Simulation summary

crystal, system, functional, remark, d_TS(H–C) of the bond formed in the reaction [angstrom], d_TS(Ru–N) of the bond formed in the reaction [angstrom], d_TS(N–H) of the bond cleaved in the reaction [angstrom], Ru-C interatomic distance at the TS geometry (min. of 5 bonds broken in the reaction) [angstrom], longest ruthenium–carbon distance in the transition state among the 5 such bonds broken in the reaction [angstrom], TS imaginary frequency (lower bound) [1/cm]
a-Si3N4 surface bearing 4.3 NH2 groups and 4.3 NH groups per nm², "reaction N-H* + RuCp2 → N-Ru(C5H5)* + CpH (RuCp2 = bis(cyclopentadienyl)ruthenium), surface cell area 1.16 nm²", r2SCAN+rVV10, one patch of a glass that a learned potential made; the slab has a lower form, 1.27, 2.16, 1.48, 2.12, 3.13, 929